Calculated properties

Crystal, Symmetry, Theory, Result
tetragonal MgF2(110)/rhombohedral RbLaO2(0001) interface, -, r2SCAN+rVV10, W_sep 0.207 J/m²; minimum distance across the interface d_min 2.84 angstrom; dipole potential step across the interface 0.643 eV
cubic CsF(100)/tetragonal ZnSnAs2(100) interface, -, r2SCAN+rVV10, W_sep 0.447 J/m²; minimum distance across the interface d_min 2.07 angstrom; dipole potential step across the interface -2.38 eV
"junction between Si0.90625Ge0.09375 and Si0.71875Ge0.28125, strained to Si0.75Ge0.25 (001)", -, HSE06+SOC, conduction band step from Si0.90625Ge0.09375 to Si0.71875Ge0.28125 0.157 eV; valence band step from Si0.71875Ge0.28125 to Si0.90625Ge0.09375 -0.127 eV; computed energy gap of Si0.90625Ge0.09375 0.986 eV; computed energy gap of Si0.71875Ge0.28125 1.02 eV
"junction between In0.6875Ga0.3125As and In0.25Al0.75As0.6875Sb0.3125, strained to InP (001)", -, HSE06+SOC, conduction band step from In0.6875Ga0.3125As to In0.25Al0.75As0.6875Sb0.3125 1.04 eV; valence band step from In0.25Al0.75As0.6875Sb0.3125 to In0.6875Ga0.3125As 0.0521 eV; computed energy gap of In0.6875Ga0.3125As 0.477 eV; computed energy gap of In0.25Al0.75As0.6875Sb0.3125 1.57 eV
TaSi2 on InAlP2(001), -, r2SCAN, interfacial energy 1.39 J/m²
F-43m GaAs(110) on Pnnm RuSb2(110), -, r2SCAN+rVV10, W_sep 0.737 J/m²; minimum distance across the interface d_min 2.53 angstrom; dipole potential step across the interface 0.325 eV
triclinic CoNi7Si8, "P-1, #2", r2SCAN, formation energy per atom -0.47 eV atom⁻¹
cubic LiI(100)/cubic KMnF3(100) interface, -, r2SCAN+rVV10, W_sep 0.650 J/m²; minimum distance across the interface d_min 1.93 angstrom; dipole potential step across the interface 1.26 eV